Simulation summary

DFT-r2SCAN gives antisite silicon on the carbon sublattice paired with antisite silicon on the carbon sublattice (SiC–SiC) in 4H-carborundum (4H polytype, charge +1, Cs symmetry, local vibrational mode: the highest of 3, in a phonon gap) a polar angle θ of the displacement relative to c (defect Si) of 58 deg.